Crystal & Symmetry & Theory & Result \\
\hline
tetragonal Ir₄FeY₂Ge₃ & P4̄m2 & r2SCAN & sizes of spin moments (with spin-orbit coupling, Fe) 2.95 μB \\
triclinic C₇H₈CuIN₂O & P1̄ & r2SCAN+rVV10 & electrons per atom (filled shells, N 2p) 3.3; band centre from the valence band top (filled shells, N 2p) -6.00 eV; electrons per atom (filled shells, H 1s) 0.6; band centre from the valence band top (filled shells, H 1s) -6.60 eV; electrons per atom (filled shells, Cu 3d) 9.7; band centre from the valence band top (filled shells, Cu 3d) -1.01 eV \\
UPu2HfN4 & P2/m & r2SCAN & net magnetic moment 1.2 μB per atom \\
tetragonal Pb₂AgCl₆ & P4₂/mnm & r2SCAN+rVV10 & field gradient Vzz (Ag) -5.64 ×10²¹ V/m²; field gradient's asymmetry (Ag) 0.14; field gradient Vzz (Pb) 6.90 ×10²¹ V/m²; field gradient's asymmetry (Pb) 0.44 \\